Computed values

[r2SCAN + Boltzmann transport with a constant mean free path] La5B2N6 (No. 12), r2SCAN-optimized geometry with lattice parameters b < c < a (remark: not checked against measurements): transverse orbital magnetoresistance Δρ/ρ at Bλ = 100 T nm (averaged over three axes) = 0.39 %, transverse orbital magnetoresistance Δρ/ρ at Bλ = 1000 T nm (averaged over three axes) = 29 %, longitudinal orbital magnetoresistance Δρ/ρ at Bℓ = 100 T nm, averaged over three axes = 0.053 %, longitudinal orbital magnetoresistance Δρ/ρ at Bℓ = 1000 T nm, averaged over three axes = 3.3 %
[LAK + Boltzmann transport with a constant mean free path] Y3GaC (No. 221), r²SCAN geometry (remark: not checked against measurements; its Fermi surface is small, so slight doping could change this greatly): transverse orbital magnetoresistance Δρ/ρ at Bλ = 100 T nm (averaged over three axes) = 7.4 %, transverse orbital magnetoresistance Δρ/ρ at Bλ = 1000 T nm (averaged over three axes) = 230 %, longitudinal orbital magnetoresistance Δρ/ρ at Bℓ = 100 T nm, averaged over three axes = 1.6 %, longitudinal orbital magnetoresistance Δρ/ρ at Bℓ = 1000 T nm, averaged over three axes = 12 %
[PBEsol + Boltzmann transport with a constant mean free path] NbSn2 (No. 70), r2SCAN-relaxed structure, a < b < c (remark: not checked against measurements): transverse orbital magnetoresistance Δρ/ρ at Bλ = 100 T nm (averaged over three axes) = 4.7 %, transverse orbital magnetoresistance Δρ/ρ at Bλ = 1000 T nm (averaged over three axes) = 96 %, longitudinal orbital magnetoresistance Δρ/ρ at Bℓ = 100 T nm, averaged over three axes = 1.9 %, longitudinal orbital magnetoresistance Δρ/ρ at Bℓ = 1000 T nm, averaged over three axes = 26 %
[PBEsol + Boltzmann transport with a constant mean free path] Hf5Sn4 (P63/mcm), r2SCAN structure (remark: not checked against measurements): transverse orbital magnetoresistance Δρ/ρ at Bλ = 100 T nm (averaged over three axes) = 4.9 %, transverse orbital magnetoresistance Δρ/ρ at Bλ = 1000 T nm (averaged over three axes) = 91 %, longitudinal orbital magnetoresistance Δρ/ρ at Bℓ = 100 T nm, averaged over three axes = 2.2 %, longitudinal orbital magnetoresistance Δρ/ρ at Bℓ = 1000 T nm, averaged over three axes = 28 %
[PBEsol + Boltzmann transport with a constant mean free path] PbTaS2 (P63/mmc), r2SCAN structure (remark: not checked against measurements): transverse orbital magnetoresistance Δρ/ρ at Bλ = 100 T nm (averaged over three axes) = 0.97 %, transverse orbital magnetoresistance Δρ/ρ at Bλ = 1000 T nm (averaged over three axes) = 20 %, longitudinal orbital magnetoresistance Δρ/ρ at Bℓ = 100 T nm, averaged over three axes = 0.44 %, longitudinal orbital magnetoresistance Δρ/ρ at Bℓ = 1000 T nm, averaged over three axes = 5.6 %
[HSE06 + Boltzmann transport with a constant mean free path] LaPdP (No. 194), r²SCAN geometry (remark: not checked against measurements): transverse orbital magnetoresistance Δρ/ρ at Bλ = 100 T nm (averaged over three axes) = 1.2 %, transverse orbital magnetoresistance Δρ/ρ at Bλ = 1000 T nm (averaged over three axes) = 92 %, longitudinal orbital magnetoresistance Δρ/ρ at Bℓ = 100 T nm, averaged over three axes = 0.031 %, longitudinal orbital magnetoresistance Δρ/ρ at Bℓ = 1000 T nm, averaged over three axes = 0.91 %
[PBEsol + Boltzmann transport with a constant mean free path] Y2Ru3Ge5 (Ibam), r2SCAN structure, axes c < a < b (remark: not checked against measurements): transverse orbital magnetoresistance Δρ/ρ at Bλ = 100 T nm (averaged over three axes) = 7.1 %, transverse orbital magnetoresistance Δρ/ρ at Bλ = 1000 T nm (averaged over three axes) = 160 %, longitudinal orbital magnetoresistance Δρ/ρ at Bℓ = 100 T nm, averaged over three axes = 3.2 %, longitudinal orbital magnetoresistance Δρ/ρ at Bℓ = 1000 T nm, averaged over three axes = 29 %
[PBEsol + Boltzmann transport with a constant mean free path] MgZn2-type KNa2, r²SCAN geometry (remark: not checked against measurements; a lower, magnetic state may exist): transverse orbital magnetoresistance Δρ/ρ at Bλ = 100 T nm (averaged over three axes) = 4.8 %, transverse orbital magnetoresistance Δρ/ρ at Bλ = 1000 T nm (averaged over three axes) = 91 %, longitudinal orbital magnetoresistance Δρ/ρ at Bℓ = 100 T nm, averaged over three axes = 2.4 %, longitudinal orbital magnetoresistance Δρ/ρ at Bℓ = 1000 T nm, averaged over three axes = 33 %